Task: estimate the r²SCAN result for a (001)-oriented surface of Na<sub>2</sub>CN<sub>2</sub> in C2/m, no. 12.
Answer: surface energy σ 0.41 J m⁻²

Task: estimate the r2SCAN+rVV10 result for Ni<sub>2</sub>CrSe<sub>3</sub> in Pmmn, no. 59.
Answer: cell volume per atom 19.3 A^3/atom

Task: estimate the r²SCAN result for a (010)-oriented surface of BaCO<sub>3</sub> in Cmcm, no. 63.
Answer: surface energy σ 0.29 J m⁻²

Task: estimate the r²SCAN result for Mg2Ta2O5 in P-1.
Answer: ρ 8.10 g cm⁻³, signed distance to the hull of all other phases (positive above) 90 meV atom⁻¹, atomization energy per atom 6.47 eV per atom and density of states at the Fermi level 0.22 per eV per atom

Task: estimate the r2SCAN+rVV10 result for LaGeP<sub>2</sub> in P-1, no. 2.
Answer: formation energy -0.88 eV per atom

Q: What does r²SCAN give for BeZnP<sub>2</sub> in Cmcm, no. 63?
A: The net magnetization is 0.00 μB per atom.

Q: What does r2SCAN+rVV10 give for YAu<sub>3</sub>P<sub>2</sub> in P2<sub>1</sub>/m, no. 11?
A: The cell volume per atom is 18.3 A^3/atom.

Task: estimate the r²SCAN result for Ge<sub>2</sub>MoN<sub>4</sub> in Imma, no. 74.
Answer: cell volume per atom 10.5 A^3/atom